First-principles data

compound; space group; case; theory; remark; result
Y2SiS; P4/mmm; on the lattice of Y2SiSe; HSE06; -; wavenumber of the lowest-lying optical phonon at the Brillouin zone centre (negative if imaginary) 105.1 cm^-1
hexagonal TiSn; P6_3/mmc; -; AM05; -; wavenumber of the lowest-lying optical phonon at the Brillouin zone centre (negative if imaginary) 115.4 cm^-1
tetragonal Sb3O4Br; P4/mmm; -; PBEsol; doubtful: two programs disagree under PBEsol; wavenumber of the lowest-lying optical phonon at the Brillouin zone centre (negative if imaginary) 53.41 cm^-1
cubic Ba2TiSnS6; Fm-3m; -; MACE-MPA-0 (machine-learned potential); -; wavenumber of the lowest-lying optical phonon at the Brillouin zone centre (negative if imaginary) -87.75 cm^-1
Sr2SeI2; P-3m1; -; r2SCAN+D3(BJ); -; wavenumber of the lowest-lying optical phonon at the Brillouin zone centre (negative if imaginary) 45.95 cm^-1
tetragonal PtS; -; ε_[100] = +2%, uniaxial; PBEsol; -; "wavenumber of the lowest-lying optical phonon at the Brillouin zone centre (negative if imaginary) 106.6 cm^-1; average lattice thermal conductivity at 300 K 63.41 W/(m·K); κ_L (⊥ c, 300 K) 64.27 W/(m·K); lattice thermal conductivity κ_L along c at 300 K 61.70 W/(m·K); average lattice thermal conductivity of the isotopically pure crystal at 300 K 65.99 W/(m·K)"
orthorhombic YInO3; Pnma; (010) in-plane biaxial strain of +1.6%; PBEsol; -; "wavenumber of the lowest-lying optical phonon at the Brillouin zone centre (negative if imaginary) -66.20 cm^-1; average high-frequency dielectric constant 4.714; static refractive index n(0) averaged over directions 2.171"
rhombohedral Ba2Mg3In; R-3m; same cell size and shape as Ba2Mg3Al; PBEsol; -; wavenumber of the lowest-lying optical phonon at the Brillouin zone centre (negative if imaginary) 82.95 cm^-1
orthorhombic InAl2NAs2; Imm2; (100) in-plane biaxial strain of -0.75%; PET-OMat-S (machine-learned potential); -; wavenumber of the lowest-lying optical phonon at the Brillouin zone centre (negative if imaginary) 96.41 cm^-1
Ga2AlP2Sb; I-4m2; at 1.5 GPa; PBEsol; -; "wavenumber of the lowest-lying optical phonon at the Brillouin zone centre (negative if imaginary) 64.05 cm^-1; average lattice thermal conductivity at 300 K 18.79 W/(m·K); κ_L (⊥ c, 300 K) 21.70 W/(m·K); average lattice thermal conductivity of the isotopically pure crystal at 300 K 19.11 W/(m·K)"
rhombohedral Y2SbTe; R-3m; -; PET-MAD-S 1.6 (machine-learned potential); -; wavenumber of the lowest-lying optical phonon at the Brillouin zone centre (negative if imaginary) 104.4 cm^-1
rhombohedral InAl3BAs5; R3m; -; PET-OMat-S (machine-learned potential); -; wavenumber of the lowest-lying optical phonon at the Brillouin zone centre (negative if imaginary) 37.06 cm^-1